Simulation summary

When arsenic diffusion along the Σ5 (210)[001] symmetric tilt grain boundary in fcc copper is calculated with r2SCAN (remark: this method missed its lab check), the substitutional arsenic energy relative to the most stable arsenic state there is 0.00 eV, the energy of the As_Cu–v_Cu pair above the most favourable As configuration there is 0.43 eV and the interstitial or interstitialcy As defect energy, with the most stable As state there as zero is 0.31 eV.